First-principles data

PBEsol gives monoclinic Cd3ZnTeSSe2 (Pm) (1:1 superlattice) an average distance from Te to its 4 nearest neighbors of 2.710 Å.
PBE predicts that monoclinic Cd3ZnS2Te2 (Pm) has an average distance from Te to its 4 nearest neighbors of 2.759 Å.